Simulation summary

| Crystal | Case | Functional | Remark | Arrhenius activation energy of the reaction from the adsorbed state (250 °C) [eV] | Log10 of the prefactor of the reaction from the adsorbed state in s⁻¹ (250 °C) | Log10 of the rate constant of the reaction from the adsorbed state in s⁻¹ (250 °C) |
|---|---|---|---|---|---|---|
| pristine Mo(110) | reaction C4H10O3P* + H2O → BuPO3H2 + OH* at a full inhibitor layer of butylphosphonic acid (bound by BuPO3H2 → PC4H10O3* + ½ H2; 5.9 per nm²), 1.54 nm² periodic slab, gas held at 10 Pa | transition-state theory on r²SCAN+rVV10 | this method missed its lab check on layers' densities and losses; a higher saddle may lie on the way; includes a rearrangement of the surface; other bonds change too | 0.68 | 9.6 | 3.0 |